DFT-r2SCAN gives HfCuSiAs (P4/nmm, No. 129) an energy of formation of -0.59 eV/atom.

Boltzmann equation in PET-MAD, on a structure that the potential relaxed and DFT didn't predicts that MgPdPtO4 (Imma, No. 74) (temperature: 300) has a mean lattice thermal conductivity at 300 K by the Boltzmann equation in a learned potential of 19.43 W/(m K), a lattice thermal conductivity in its best direction at 300 K by the Boltzmann equation in a learned potential of 23.78 W/(m K), a lattice thermal conductivity in its worst direction at 300 K by the Boltzmann equation in a learned potential of 12.03 W/(m K), a ratio of the best direction's lattice thermal conductivity to the worst's at 300 K by the Boltzmann equation in a learned potential of 1.98, a mean lattice thermal conductivity with one isotope of each element at 300 K by the Boltzmann equation in a learned potential of 19.95 W/(m K) and a mean width of the phonons, as a share of their frequency, at 300 K by the Boltzmann equation in a learned potential of 1.1 %.

r²SCAN+rVV10 predicts that SrMg2In2 (I4/mmm, No. 139) has a share of sunlight that a flat surface absorbs of 41 % and a plasmonic quality −ε1/ε2 at 300 nm of 0.93.

DFT-PBEsol predicts that Cu2Be3P (R-3m, No. 166) has a net moment of 0.00 μB/atom.

Boltzmann equation in r²SCAN gives AlVO4 (P-1, No. 2) (temperature: 600) a mean lattice thermal conductivity in r2SCAN at 600 K of 4.1 W/(m K), a lattice thermal conductivity in its worst direction at 600 K by the Boltzmann equation in r2SCAN of 3.61 W/(m K), a ratio of the best direction's lattice thermal conductivity to the worst's at 600 K by the Boltzmann equation in r2SCAN of 1.24, a mean width of the phonons, as a share of their frequency, at 600 K by the Boltzmann equation in r2SCAN of 3.1 % and a share of the lattice thermal conductivity that is tunnelling between modes at 600 K by the Boltzmann equation in r2SCAN of 25 %.

r²SCAN+rVV10 gives KZn4As3 (R-3m, No. 166) a volume of 21.4 Å³/atom.

the Bethe-Salpeter equation (on r²SCAN's bands) gives NaSH (R3m, No. 160) a binding energy of the lowest singlet exciton by the Bethe-Salpeter equation of 0.591 eV, a height of the first bright exciton above the lowest singlet of 0.000 meV and a separation of the lowest singlet from the first that isn't dark of 0.000 meV.

DFT-r2SCAN gives CsKNb2O6 (R3m) an electronic permittivity by r2SCAN of 4.59.

r²SCAN+rVV10 gives CaMgCdBr6 (P312, No. 149) a volume of 29.2 Å³/atom.

DFT-r2SCAN gives MgHg2TeO6 (R-3) a net moment of 0.00 μB/atom.

RPBE gives Sn2AsS (R-3m, No. 166) (compare: mixture) a band gap in RPBE of 0.00 eV.

DFT-PBEsol predicts that Hf2CS MAX phase has a resistivity at 300 K of a square wire 8 nm wide of 35.1 μΩ cm.

r²SCAN+rVV10, for the best-conducting or the mean polarisation gives K2Ag3BH4 (P3, No. 143) a photon energy at which transitions between bands give an ε2 of 1 for the best-conducting or the mean polarisation of 0.48 eV and an energy of the lowest plasmon for the best-conducting or the mean polarisation of 3.09 eV.

DFT-r2SCAN predicts that Cs2Mo2O7 (P2_1/c, No. 14) has a density of 4.45 g/cm³ and a cohesive energy of 5.19 eV/atom.

r²SCAN+rVV10 predicts that Li3Bi3Se2S4 (C2/m, No. 12) has a lowest optical vibration at Γ of -18 cm⁻¹ and a highest vibration at Γ, with the longitudinal shift of 316 cm⁻¹.

DFT (LDA) gives Li2SeCl6 (P312, No. 149) a depth of absorption at 30.4 nm by TDDFT of 306.3 nm, a depth of absorption at 58.4 nm by TDDFT of 10.4 nm, a reflectance at 30.4 nm by TDDFT of 0.34 %, a reflectance at 58.4 nm by TDDFT of 11.0 % and a depth of absorption at 30.4 nm over that at 58.4 nm of 29.5.

a calculation of effective masses (r²SCAN on HSE06's structure, without spin-orbit coupling) gives wurtzite-stannite Cu2HgSiS4 a hole mass in the lightest direction of 0.60 mₑ, a hole mass in the heaviest direction of 2.72 mₑ, a holes' distance to the next band at their edge of 0.11 eV, an electrons' least distance to the next band, among the states near their edge of 0.51 eV, a holes' least distance to the next band, among the states near their edge of 0.06 eV and a distance from the electrons' edge to the other spin's of 0.00 eV.

DFT-HSE06 predicts that Li7NbO4F4 (Fmm2) has a net moment of 0.00 μB/atom.

r²SCAN+rVV10 predicts that AsTeI (C2/m) has an energy of formation of -0.12 eV/atom.

r²SCAN+rVV10 predicts that AgBiCdSe3 (C2/m, No. 12) has a volume of 23.8 Å³/atom.

When BiOCl (P4/nmm) is measured, the size of the birefringence is 0.03 (bismoclite, at 589 nm) and the refractive index is 2.15 (at 589 nm, 298 K). r²SCAN, of the electrons alone, at long wavelengths predicts that tetragonal BiOCl has a birefringence of 0.294 and a refractive index of 2.354.

DFT-r2SCAN gives InHS2 (Pmn2_1, No. 31) an electronic permittivity of 6.68, a lowest optical vibration at Γ of 62 cm⁻¹, a highest vibration at Γ, with the longitudinal shift of 2274 cm⁻¹ and a mean frequency of the polar vibrations of 102 cm⁻¹.

r²SCAN+rVV10 predicts that Si2N2ICl (Pc, No. 7) has a highest vibration at Γ, without the longitudinal shift of 989 cm⁻¹, a strongest Raman line between 120 and 400 cm⁻¹ of 155 cm⁻¹, a scattering efficiency of the strongest Raman line between 120 and 400 cm⁻¹ of 308.9 10⁻⁹ per cm and steradian, a scattering efficiency of all the Raman lines between 120 and 400 cm⁻¹, longitudinal ones aside of 568.7 10⁻⁹ per cm and steradian and a share of the strongest Raman line between 120 and 400 cm⁻¹ in the spectrum's area of 30 %.

DFT-r2SCAN predicts that AuBi2 (Pa-3, No. 205) has an energy of formation of -0.01 eV/atom.